Computed values

[rev-vdW-DF2] adsorbate-free NiAl(110), ordered monolayer of the amine C4H11N (R-NH2 → RNH2*, R = butyl), 4.33 molecules per nm², 1 per cell (remark: this kind of calculation missed its lab check): z_max(molecules) − z_max(uncoated surface), excluding H atoms = 5.9 Å
[rev-vdW-DF2] an antiparallel bilayer of Bi2Se3 midway between AbCaB CbAcB and AbCaB AcBaC stacking, sites lettered from the bottom, anions in capitals (remark: not checked against measurements; sensitive to the choice of valence shells): energy relative to AbCaB CbAcB stacking = 29.07 meV per unit cell, interlayer distance between facing atomic planes = 2.898 Å
[HISS] monoclinic HfO₂, defect pair of a S-on-O substitution and an O monovacancy, on the O site with 3 Hf neighbours at a mean 2.08 Å and the O site with 3 Hf neighbours at a mean 2.08 Å, net spin 1 μB at charge +1 and 0 μB at charge 0, in a metastable form at charge 0 (remark: the host also self-traps holes; such values missed their lab check): emission FWHM at 0 K for hole capture in charge state 0 = 0.47 eV
[transition-state theory on rev-vdW-DF2 on r2SCAN+rVV10 geometries] one Se atom on free-standing graphene with a divacancy rebuilt as three pentagons and three heptagons (remark: not checked against measurements; bonds of the sheet break open; the atom probably desorbs more easily than it passes; rough, by a factor of ten or more; no tunnelling): lg(k_cross/s⁻¹) for the barrier through the sheet (from the landing site, 25 °C) = -69.9, lg(k_cross/s⁻¹) for the barrier through the sheet (from the landing site, 400 °C) = -24.6
[r2SCAN+rVV10] a-Hf₂Si₂O₅N₂, reaction Hf-N + H2 → Hf-H + H-N of one molecule with one Hf-N bond, at one 2.05 Å bond picked for a low product, with the attacked Hf bonded to 3 N and 3 O, and the leaving N to 1 Si and 2 Hf at angles of 116° and 130° to the bond (remark: a learned potential made the glass; other bonds change too; the attacked bond doesn't fully break): ZPVE contribution to the reaction energy ΔEr (w.r.t. the gas-phase reactant and guest-free glass) = 0.26 eV
[B3LYP-D4/C-PCM with no outer waters] [Sn(H₃SiO₄)(OH)(H₂O)₂] in water, seesaw, singlet, ligand bound by 1 O, protonated at O ×3; ligand, in any protonation state: silicate: highest ν_harm = 3824 cm-1
[optB88-vdW//rev-vdW-DF2] elementary step BHOC(CF₃)(CHC(CF₃)(O))* → BH* + hfac* over Ir(100), hfac: hexafluoroacetylacetonate (remark: the same calculation in rev-vdW-DF2 missed its lab check): transition-state energy relative to the adsorbed reactant = 0.75 eV
[r2SCAN meta-GGA] amorphous phase of In-Ga-Zn-O with 4:1:1 cation stoichiometry, O atom (bonded to 4 In; 3.10 Å from the defect) at an O vacancy holding one H (charge -1; as H on metal; the missing O was bonded to 4 In; nearest metals In at 1.9 Å, In at 1.9 Å, In at 2.2 Å, In at 2.7 Å and In at 3.9 Å) (remark: not checked against measurements; a learned potential made the glass; it may ionize in a larger cell; metals trap two of the electrons, and in HSE06 such forms are almost never as stable as charge +1; without the cell's charged background, about 0.2 eV higher per unit of positive charge; with the core hole its sign may differ): initial-state oxygen 1s core-electron binding energy minus its mean value in the film without defects = 0.12 eV, initial-state O 1s core-level binding energy shift relative to the same atom in the defect-free structure = 0.06 eV